Formula & Space group & Case & Functional & Remark & Result \\
\hline
In$_4$TeSe$_2$S & P3m1 & - & PBEsol+D3(BJ) & doubtful: it includes the strain energy of another functional's geometry & E$_f$ -0.38 eV/atom \\
WSSe & P-6m2 & -2% biaxial strain in the (0001) plane & PBE+D3(BJ) & - & unit-cell edge length a 3.151 Å; c-axis length 12.55 Å; D$_{calc}$ 9.073 g/cc; nearest-neighbor distance averaged over all atoms 2.461 Å; minimum distance from S to its nearest neighbors 2.407 Å; d$_{max}$ from S to its first coordination shell 2.407 Å \\